Compound, Case, Theory, Remark, Result
amorphous InZnO_x (In/Zn = 1/3), "Zn atom (bonded to 4 O; to 5 O without the defect; 3.42 Å from the defect) at an O vacancy (charge 0; the missing O was bonded to 2 In and 2 Zn; nearest metals In at 1.4 Å, Zn at 2.1 Å, In at 2.7 Å, Zn at 3.2 Å and Zn at 3.3 Å)", LAK on r²SCAN geometries, such values missed their lab check; a learned potential made the glass; includes a lasting rearrangement of the glass, quadrupole coupling C_Q of ⁶⁷Zn -15.0 MHz
low-density non-crystalline InGaZnO4 (mass density 4.75 g/cm³), "Zn atom (bonded to 4 O; 3.70 Å from the defect) at an O vacancy holding two H (charge +2; as one H on metal and a hydroxyl; the missing O was bonded to 2 In and 1 Zn; nearest metals In at 2.0 Å, Zn at 2.5 Å, Zn at 2.8 Å, Zn at 3.7 Å and Ga at 4.0 Å)", HSE06 on r²SCAN geometries, such values missed their lab check; a learned potential made the glass; includes a lasting rearrangement of the glass, quadrupole coupling C_Q of ⁶⁷Zn -17.8 MHz
amorphous In-Ga-Zn oxide (In:Ga:Zn = 1:2:1), "Zn atom (bonded to 4 O; 3.77 Å from the defect) at an O vacancy (charge 0; the missing O was bonded to 1 In, 1 Ga and 1 Zn; nearest metals Ga at 1.6 Å, Zn at 1.8 Å, In at 2.0 Å, Zn at 3.4 Å and Ga at 3.5 Å)", HSE06 on r²SCAN geometries, such values missed their lab check; a learned potential made the glass, quadrupole coupling C_Q of ⁶⁷Zn 20.0 MHz
amorphous InZnO_x (In/Zn = 1/5), "Zn atom (bonded to 3 O and 1 H; to 4 O without the defect; 1.72 Å from the defect) at an O vacancy holding one H (charge +1; as H on metal; the missing O was bonded to 4 Zn; nearest metals Zn at 1.9 Å, Zn at 2.0 Å, Zn at 2.0 Å, Zn at 2.8 Å and Zn at 3.1 Å)", LAK on r²SCAN geometries, such values missed their lab check; a learned potential made the glass, quadrupole coupling C_Q of ⁶⁷Zn 14.3 MHz
a-In–Ga–Zn–O with cation ratio In:Ga:Zn = 1:1:2, "Zn atom (neighbours O at 1.88, 1.88 and 2.09 Å; H at 1.72 Å; nearest metal In at 2.90 Å; 1.72 Å from the defect) at an O vacancy holding two H (charge +2; as one H on metal and a hydroxyl; the missing O was bonded to 3 In and 1 Zn; nearest metals Zn at 1.9 Å, In at 2.0 Å, In at 2.3 Å, In at 2.9 Å and Zn at 3.7 Å)", DFT-r2SCAN, such values missed their lab check; a learned potential made the glass, quadrupole coupling C_Q of ⁶⁷Zn -24.5 MHz; field-gradient asymmetry η 0.32
amorphous In-Ga-Zn oxide (In:Ga:Zn = 3:2:1), "Zn atom (bonded to 4 O at 1.89 to 2.05 Å) (the lower in coupling of 2 such), defect-free, quenched sample 2", LAK on r²SCAN geometries, such values missed their lab check; a learned potential made the glass, quadrupole coupling C_Q of ⁶⁷Zn -27.3 MHz
amorphous In-Ga-Zn oxide (In:Ga:Zn = 2:1:3), "Zn atom (bonded to 4 O; 3.53 Å from the defect) at an O vacancy holding two H (charge +2; as one H on metal and a hydroxyl; the missing O was bonded to 1 In and 2 Zn; nearest metals Zn at 1.9 Å, In at 2.2 Å, Zn at 2.4 Å, In at 3.1 Å and Zn at 3.6 Å)", LAK on r²SCAN geometries, such values missed their lab check; a learned potential made the glass, quadrupole coupling C_Q of ⁶⁷Zn 22.1 MHz
a-In–Ga–Zn–O with cation ratio In:Ga:Zn = 3:1:2, "Zn atom (bonded to 4 O at 1.93 to 2.12 Å), non-defective cell, melt-quench realization 5", r²SCAN with semicore states, such values missed their lab check; a learned potential made the glass, quadrupole coupling C_Q of ⁶⁷Zn -22.3 MHz
a-In–Ga–Zn–O with cation ratio In:Ga:Zn = 5:1:6, "Zn atom (bonded to 4 O; 3.59 Å from the defect) at an O vacancy holding one H (charge -1; as H on metal; the missing O was bonded to 2 In and 2 Zn; nearest metals Zn at 1.8 Å, In at 2.0 Å, Zn at 2.3 Å, In at 2.7 Å and In at 3.7 Å)", DFT-r2SCAN, "such values missed their lab check; a learned potential made the glass; it may ionize in a larger cell; metals trap two of the electrons, and in HSE06 such forms are almost never as stable as charge +1", quadrupole coupling C_Q of ⁶⁷Zn -12.0 MHz; field-gradient asymmetry η 0.70
amorphous In-Zn oxide (In:Zn = 1:2), "Zn atom (bonded to 4 O at 1.95 to 2.09 Å), defect-free, quenched sample 1", HSE06 on r²SCAN geometries, such values missed their lab check; a learned potential made the glass, quadrupole coupling C_Q of ⁶⁷Zn 12.0 MHz
a-In–Ga–Zn–O with cation ratio In:Ga:Zn = 1:1:4, "Zn atom (neighbours O at 1.88, 1.89 and 1.97 Å; nearest metal Zn at 2.95 Å; 2.38 Å from the defect) at an O vacancy (charge +2; the missing O was bonded to 1 In and 3 Zn; nearest metals In at 2.0 Å, Zn at 2.4 Å, Zn at 2.4 Å, Zn at 2.5 Å and Zn at 3.1 Å)", DFT-r2SCAN, such values missed their lab check; a learned potential made the glass, quadrupole coupling C_Q of ⁶⁷Zn 48.2 MHz; field-gradient asymmetry η 0.59
a-In–Ga–Zn–O with cation ratio In:Ga:Zn = 2:1:1, "Zn atom (bonded to 4 O; 3.34 Å from the defect) at an O vacancy (charge 0; the missing O was bonded to 1 Ga and 2 Zn; nearest metals Ga at 1.6 Å, Zn at 1.6 Å, Zn at 2.8 Å, Zn at 3.0 Å and Zn at 3.3 Å)", DFT-r2SCAN, such values missed their lab check; a learned potential made the glass, quadrupole coupling C_Q of ⁶⁷Zn 9.3 MHz; field-gradient asymmetry η 0.83
amorphous GaZnO_x (Ga/Zn = 5/1), "Zn atom (bonded to 4 O at 1.91 to 2.06 Å), non-defective cell, melt-quench realization 2", DFT-r2SCAN, such values missed their lab check; a learned potential made the glass, quadrupole coupling C_Q of ⁶⁷Zn -24.8 MHz; field-gradient asymmetry η 0.77
a-In–Ga–Zn–O with cation ratio In:Ga:Zn = 4:2:3, "Zn atom (bonded to 4 O at 1.86 to 2.13 Å), non-defective cell, melt-quench realization 3", r²SCAN with semicore states, such values missed their lab check; a learned potential made the glass, quadrupole coupling C_Q of ⁶⁷Zn 26.7 MHz
amorphous In-Zn oxide (In:Zn = 1:1), "Zn atom (bonded to 4 O at 1.92 to 2.03 Å) (the higher in coupling of 2 such), defect-free, quenched sample 3", HSE06 on r²SCAN geometries, such values missed their lab check; a learned potential made the glass, quadrupole coupling C_Q of ⁶⁷Zn 20.6 MHz
a-In–Ga–Zn–O with cation ratio In:Ga:Zn = 1:4:1, "Zn atom (bonded to 4 O; 3.99 Å from the defect) at interstitial H (charge -1; as a hydroxyl; nearest metals Ga at 2.4 Å, Zn at 2.6 Å, In at 2.8 Å, In at 2.9 Å and Ga at 3.2 Å)", HSE06 on r²SCAN geometries, "such values missed their lab check; a learned potential made the glass; metals trap two of the electrons, and in HSE06 such forms are almost never as stable as charge +1", quadrupole coupling C_Q of ⁶⁷Zn 33.8 MHz